{"formula": "MgN4WZr", "sg": "P-1, No. 2", "case": "NSP calculation", "xc": "r²SCAN", "density ρ [g/cm³]": 6.80, "cohesive energy Ec [eV per atom]": 5.96}
{"formula": "AsCo2Ni", "sg": "Cmcm, No. 63", "xc": "r²SCAN", "density ρ [g/cm³]": 8.68, "formation energy ΔEcp relative to the most competing phases [meV/atom]": 115, "cohesive energy Ec [eV per atom]": 4.29, "density of states at the Fermi level [per eV per atom]": 0.75}
{"formula": "LuNiO3", "sg": "Cmc21", "xc": "r²SCAN", "density ρ [g/cm³]": 8.15, "formation energy ΔEcp relative to the most competing phases [meV/atom]": 99, "cohesive energy Ec [eV per atom]": 5.90}
{"formula": "O4SnTi", "sg": "Cmmm, No. 65", "xc": "r2SCAN+rVV10", "density ρ [g/cm³]": 5.71, "cohesive energy Ec [eV per atom]": 5.94}
{"formula": "KPF6", "sg": "R-3", "xc": "r²SCAN", "density ρ [g/cm³]": 2.95, "formation energy ΔEcp relative to the most competing phases [meV/atom]": -194, "cohesive energy Ec [eV per atom]": 4.21, "measured": "KPF6 (phase not stated): density = 2.55 g/cm³ (298 K)"}
{"formula": "C135Li13Ti15", "sg": "Cmmm, No. 65", "xc": "r²SCAN", "density ρ [g/cm³]": 2.67, "density of states at the Fermi level [per eV per atom]": 0.14}
{"formula": "RhTa2Zn", "sg": "P4/nmm, No. 129", "xc": "r²SCAN", "density ρ [g/cm³]": 13.91, "formation energy ΔEcp relative to the most competing phases [meV/atom]": 35, "cohesive energy Ec [eV per atom]": 6.06, "density of states at the Fermi level [per eV per atom]": 0.58}
{"formula": "N4NaTaW", "sg": "P4/nmm, No. 129", "xc": "r²SCAN", "density ρ [g/cm³]": 8.02, "formation energy ΔEcp relative to the most competing phases [meV/atom]": 215, "cohesive energy Ec [eV per atom]": 5.79, "density of states at the Fermi level [per eV per atom]": 0.12}
{"formula": "CdNi2O4", "sg": "I41/amd, No. 141", "xc": "r2SCAN+U", "density ρ [g/cm³]": 6.35, "formation energy ΔEcp relative to the most competing phases [meV/atom]": 29}
{"formula": "BClIn2La6", "sg": "Fm-3m, No. 225", "xc": "HSEsol", "density ρ [g/cm³]": 5.88, "formation energy ΔEcp relative to the most competing phases [meV/atom]": 124}
{"formula": "CuMoO3", "sg": "P-1", "xc": "r²SCAN", "density ρ [g/cm³]": 4.64, "formation energy ΔEcp relative to the most competing phases [meV/atom]": 102, "cohesive energy Ec [eV per atom]": 5.17}
{"formula": "AgAs2Au2Cs3", "sg": "C2/m, No. 12", "xc": "r2SCAN+rVV10", "density ρ [g/cm³]": 6.76, "formation energy ΔEcp relative to the most competing phases [meV/atom]": -5, "cohesive energy Ec [eV per atom]": 2.94}
{"formula": "Al2BiO5", "sg": "Pnma, No. 62", "xc": "r2SCAN+rVV10", "density ρ [g/cm³]": 6.73, "formation energy ΔEcp relative to the most competing phases [meV/atom]": 66, "cohesive energy Ec [eV per atom]": 5.52, "density of states at the Fermi level [per eV per atom]": 0.10}
{"formula": "CoFeNb2Te4", "sg": "P3m1", "xc": "r²SCAN", "density ρ [g/cm³]": 6.68, "formation energy ΔEcp relative to the most competing phases [meV/atom]": 81, "cohesive energy Ec [eV per atom]": 4.30}
{"formula": "Co3O4", "sg": "Fd-3m, No. 227", "xc": "r2SCAN+U", "density ρ [g/cm³]": 6.05, "measured": "density = 6.07 g/cm³ (cubic, 298 K)"}
{"formula": "BCo2Fe", "sg": "Pnma, No. 62", "xc": "revTPSS", "density ρ [g/cm³]": 8.31, "density of states at the Fermi level [per eV per atom]": 0.96}
{"formula": "AuHfInO5", "sg": "P21, No. 4", "xc": "r2SCAN+rVV10", "density ρ [g/cm³]": 9.52, "formation energy ΔEcp relative to the most competing phases [meV/atom]": 26, "cohesive energy Ec [eV per atom]": 5.51}
{"formula": "CsCl-type CsI", "sg": "Pm-3m, No. 221", "xc": "r²SCAN", "density ρ [g/cm³]": 4.40, "cohesive energy Ec [eV per atom]": 2.75, "measured": "density = 4.51 g/cm³ (CsCl type), cohesive energy = 2.67 eV per atom (bcc)"}
{"formula": "P3Re2RuZn2", "sg": "I4mm, No. 107", "xc": "r2SCAN+rVV10", "density ρ [g/cm³]": 10.44, "formation energy ΔEcp relative to the most competing phases [meV/atom]": 228, "cohesive energy Ec [eV per atom]": 4.76, "density of states at the Fermi level [per eV per atom]": 0.25}
{"formula": "rutile-type IrO2", "xc": "r²SCAN", "density ρ [g/cm³]": 11.70, "formation energy ΔEcp relative to the most competing phases [meV/atom]": -246, "cohesive energy Ec [eV per atom]": 5.22, "density of states at the Fermi level [per eV per atom]": 0.47, "measured": "density = 11.7 g/cm³, cohesive energy = 4.6736 eV per atom (tetragonal, 0 K)"}
{"formula": "MnO4V", "sg": "I41md, No. 109", "xc": "r2SCAN+U", "density ρ [g/cm³]": 4.91}
{"formula": "Sc3VCr2CH", "sg": "Fd-3m, No. 227", "xc": "r²SCAN", "density ρ [g/cm³]": 4.18, "formation energy ΔEcp relative to the most competing phases [meV/atom]": 226, "cohesive energy Ec [eV per atom]": 4.34, "density of states at the Fermi level [per eV per atom]": 0.25}
{"formula": "GeO6RuSi", "sg": "P1, No. 1", "xc": "r²SCAN", "density ρ [g/cm³]": 4.91, "cohesive energy Ec [eV per atom]": 5.48, "density of states at the Fermi level [per eV per atom]": 0.099}
{"formula": "Rb3K(BF4)4", "sg": "P21/m", "xc": "r²SCAN", "density ρ [g/cm³]": 3.02, "formation energy ΔEcp relative to the most competing phases [meV/atom]": 1, "cohesive energy Ec [eV per atom]": 5.00}
{"formula": "AgCs3O", "sg": "Pm-3m, No. 221", "xc": "r²SCAN", "density ρ [g/cm³]": 4.31, "formation energy ΔEcp relative to the most competing phases [meV/atom]": 108, "cohesive energy Ec [eV per atom]": 2.15, "density of states at the Fermi level [per eV per atom]": 0.12}
{"formula": "BP5Si3", "sg": "C222, No. 21", "xc": "r2SCAN+rVV10", "density ρ [g/cm³]": 2.71, "formation energy ΔEcp relative to the most competing phases [meV/atom]": 105, "cohesive energy Ec [eV per atom]": 4.41, "density of states at the Fermi level [per eV per atom]": 0.01}
{"formula": "CuGaO2", "sg": "Pna21", "xc": "r2SCAN+U+rVV10", "density ρ [g/cm³]": 5.86, "formation energy ΔEcp relative to the most competing phases [meV/atom]": 140, "measured": "CuGaO2 (R-3m): density = 6.034 g/cm³ (X-ray)"}
{"formula": "O5RuV2", "sg": "C2/c, No. 15", "xc": "r2SCAN+U", "density ρ [g/cm³]": 5.65, "formation energy ΔEcp relative to the most competing phases [meV/atom]": 40, "density of states at the Fermi level [per eV per atom]": 0.37}
{"formula": "BiFTe", "sg": "P3m1, No. 156", "xc": "r2SCAN+rVV10", "density ρ [g/cm³]": 7.94, "formation energy ΔEcp relative to the most competing phases [meV/atom]": 95, "cohesive energy Ec [eV per atom]": 3.19}
{"formula": "Eu3Dy2Si3", "sg": "I422", "xc": "r²SCAN", "density ρ [g/cm³]": 6.79, "formation energy ΔEcp relative to the most competing phases [meV/atom]": 10, "density of states at the Fermi level [per eV per atom]": 0.49}
{"formula": "Cu2VZn", "sg": "P4/mmm, No. 123", "xc": "r²SCAN", "density ρ [g/cm³]": 8.10, "formation energy ΔEcp relative to the most competing phases [meV/atom]": 10, "cohesive energy Ec [eV per atom]": 3.54, "density of states at the Fermi level [per eV per atom]": 0.44}
{"formula": "BiGaO2(CO3)", "sg": "P21/c", "xc": "r2SCAN+rVV10", "density ρ [g/cm³]": 6.87, "formation energy ΔEcp relative to the most competing phases [meV/atom]": 3, "cohesive energy Ec [eV per atom]": 5.12}